Simulation summary

r²SCAN+rVV10 gives Ir2WTe6 in P-1 a density of 9.70 g/cm³, an energy above competing phases of 36 meV/atom, a cohesive energy of 4.52 eV/atom and a states at Fermi level of 0.27 per eV per atom. DFT-r2SCAN gives CuSc3O5 in P6_3/mmc a density of 4.65 g/cm³, an energy above competing phases of 336 meV/atom and a cohesive energy of 6.32 eV/atom. DFT-r2SCAN predicts that CuSi2 in P-3m1 has a density of 4.01 g/cm³, an energy above competing phases of 81 meV/atom, a cohesive energy of 4.36 eV/atom and a states at Fermi level of 0.11 per eV per atom. r²SCAN+rVV10 predicts that Mg2WSe4 in P21/c has a density of 5.74 g/cm³, an energy above competing phases of 87 meV/atom and a cohesive energy of 4.28 eV/atom.